At the r2SCAN+rVV10 level, the reaction C6H6N* + H2 → aniline + H* at a full inhibitor layer of aniline (bound by aniline → C6H6N* + ½ H2; 1.9 per nm²) on bare Ru(0001) (1.57 nm² cell) shows a zero-point correction to the transition-state energy (relative to the separated reactants) of 0.05 eV.
At the r2SCAN+rVV10 level, the etch step (*O)2ZrF2 + HF(g) + H2O(g) → (*O)ZrF3···*OH + H2O(g) (HF adding across the Zr-O back bond, with H2O as the proton's relay; once the site has reacted with 1 HF; Zr in place of the reacting Si atom; the site also has a dative bond to *OH) on OH-terminated SiO2(101) (α-cristobalite, single silanols, 4.9 OH nm⁻²) (in-plane cell area of 1.63 nm²) shows a zero-point correction to the transition-state energy (relative to the separated reactants) of 0.16 eV and a zero-point correction to the reaction energy (from the separated reactants to the separated products) of 0.10 eV.
According to r2SCAN+rVV10, the reaction Si-N + HF → Si-F + H-N of one molecule with one Si-N bond in amorphous Si3N4 (at one 1.78 Å bond picked for a low transition state, with the attacked Si bonded to 4 N, and the leaving N to 3 Si at angles of 116° and 125° to the bond) (remark: a learned potential made the glass; the attacked bond doesn't fully break) has a zero-point correction to the transition-state energy (relative to the free gas and the empty glass) of -0.02 eV and a zero-point correction to the reaction energy (from the free gas and the empty glass) of 0.15 eV.
According to r2SCAN+rVV10, the reaction B(CH3)3(g) → B(CH3)2* + CH3* (dissociative adsorption) at two neighbouring atoms of a step's edge (bare Si and bare Si) on H-precovered 4H-SiC(000-1) surface with bilayer steps, bare only where the reaction needs open sites (surface supercell of 2.62 nm²) (remark: a structure isn't fully relaxed; its electronic state is in doubt) has a zero-point correction to the transition-state energy (relative to the separated reactants) of -0.05 eV, a zero-point correction to the adsorption energy before reaction of -0.02 eV and a zero-point correction to the reaction energy (from the separated reactants to the product) of 0.03 eV.
According to r2SCAN+rVV10, the reaction Si-O + H2O → Si-OH + H-O of one molecule with one Si-O bond in OSG network (SiCOH) of composition Si32C16O48H32 whose bridging units are 25% CH2 (attack at the Si of one SiO4 unit, 1.63 Å bond taken as typical, leaving O shared by 2 Si with a bridging angle of 144°) (remark: the glass is a bond-switching model; rough, as the saddle's unstable mode wasn't resolved) has a zero-point correction to the transition-state energy (relative to the free gas and the empty glass) of 0.08 eV.
According to r2SCAN+rVV10, the reaction Si-H + NH3 → Si-NH2 + H2 of one molecule with one Si-H bond in a-SiC:H with 42 at.% H (modeled as Si40C44H60) (for a single site chosen for its low-energy transition state, bond length 1.49 Å, the Si under attack bound to 1 H and 3 C and the departing H to 1 Si) (remark: the glass is a bond-switching model; the highest of 2 saddles; rough, as the saddle's unstable mode wasn't resolved) has a zero-point correction to the transition-state energy (relative to the free gas and the empty glass) of 0.09 eV.
At the r2SCAN+rVV10 level, the reaction Si-O + HF → Si-F + H-O of one molecule with one Si-O bond in organosilicate glass (SiCOH) with one methyl group to each Si (modelled as Si22C22O33H66) (at one 1.64 Å bond picked for a low transition state, with the attacked Si bonded to 2 O and 2 C, and the leaving O to 2 Si at an angle of 137° to the bond) (remark: the glass is a bond-switching model; the highest of 2 saddles) shows a zero-point correction to the transition-state energy (relative to the free gas and the empty glass) of 0.03 eV.
At the r2SCAN+rVV10 level, the reaction Si-Si + HF → Si-F + H-Si of one molecule with one Si-Si bond in a-Si:H supercell of composition H12Si108 (hydrogen atomic fraction 10%) (single site chosen for low TS energy: bond length 2.45 Å, attacked Si bound to 4 Si, leaving Si bound to 4 Si at 102°, 114° and 118° to the reacting bond) (remark: a learned potential made the glass; other bonds change too; some cells of the glass have a lower form; the highest of 4 saddles; a higher saddle may lie on the way) shows a zero-point correction to the transition-state energy (relative to the free gas and the empty glass) of -0.11 eV.